First-principles data

r²SCAN run on CdGePAs [I2₁2₁2₁] finished: average volume per atom = 24 Å^3/atom
Stillinger-Weber (force field) run on ordered ZnS₀.₅Se₀.₅ [P4̄m2] finished: average volume per atom = 21 Å^3/atom
HSE06 run on Rb2CdZnP2 [P-6m2] finished: average volume per atom = 29 Å^3/atom
PBEsol run on Na2RuBr6 [Fm-3m] finished: average volume per atom = 28 Å^3/atom
r2SCAN-L run on Ga₃PtMg₃Ge₂ [P6̄2m] finished: average volume per atom = 18 Å^3/atom
LDA run on Ga₂Al₂ScN₅ [R3m] finished: average volume per atom = 11 Å^3/atom
LDA run on HgAu₂GeTe₄ [I4̄2m] finished: average volume per atom = 30 Å^3/atom
HSE06+D3(BJ) run on AuNCO [Cmcm] finished: average volume per atom = 16 Å^3/atom
PBEsol run on WC-type hafnium monosulfide, -2.4% equibiaxial strain in (112̄0) finished: average volume per atom = 16 Å^3/atom
optB88-vdW run on W2N [P63/mmc] finished: average volume per atom = 12 Å^3/atom
PBEsol run on inverse Heusler AlFeMn₂ (remark: doubtful) finished: average volume per atom = 11 Å^3/atom
r²SCAN run on ThCr2Si2-type Co₂SrSi₂, -0.5% equibiaxial strain in (001) finished: average volume per atom = 16 Å^3/atom